| formula | space group | system | functional | lowest barrier to long-range interstitial Cu migration from a machine-learned interatomic potential [eV] |
|---|---|---|---|---|
| MgMnO₃ | R3̄, rhombohedral | ion: Cu, by: interstitial, directions: 1 | a learned potential (on structures that it relaxed and DFT didn't) | 2.46 |
| Ca₆HfO₈ | Fm3̄m, cubic | ion: Cu, by: interstitial, directions: 1 | a learned potential (on structures that it relaxed and DFT didn't) | 3.70 |